{"formula": "Ru2P2SeS", "sg": "No. 2", "case": "P-1 ordering, 64% unlike pairs", "xc": "PET-OMAD-S (machine-learned potential)", "E − E(P-1 order, 36% unlike pairs) [meV/atom]": 2.712}